Computed values

1. monoclinic Y<sub>2</sub>PtO<sub>5</sub> [C2/c]: r²SCAN ρ 6.35 g/cm³, energy relative to competing phases 165 meV/atom, atomization energy per atom 6.11 eV atom⁻¹
2. tetragonal NiGaSbS<sub>4</sub> [P4<sub>1</sub>22]: r2SCAN+rVV10 ρ 4.47 g/cm³, energy relative to competing phases 102 meV/atom, atomization energy per atom 3.75 eV atom⁻¹
3. monoclinic HfTi<sub>2</sub>O<sub>5</sub> [Cc]: r2SCAN+U ρ 6.58 g/cm³, energy relative to competing phases 26 meV/atom
4. AuCrSnTe5 [Cmmm]: r2SCAN+rVV10 ρ 7.77 g/cm³, energy relative to competing phases 171 meV/atom, atomization energy per atom 3.03 eV atom⁻¹, DOS(E<sub>F</sub>) 0.45 per eV per atom